DFT results

We ran RPBE//rev-vdW-DF2 on the reaction H2* → 2 H* on Si-terminated ZrSi2(021) (axes c < a < b) and found that its activation barrier from the adsorbed reactant is 0.36 eV and its energy of the transition state relative to the gas-phase reactant is 0.43 eV.

We ran r2SCAN + transition-state theory on hydrogen interstitial (H_i) in a-In-Ga-Zn-O with In:Ga:Zn = 3:1:1 (number of atoms: 168, sample index: 7) (remark: a learned potential made the glass; the activation energy is too high, to judge by measurements) and found that its activation energy of the defect's diffusivity (charge +1, 100 to 400 °C) is 1.21 eV and its log10 of the diffusivity's Arrhenius prefactor in cm²/s (charge +1, 100 to 400 °C) is -1.3.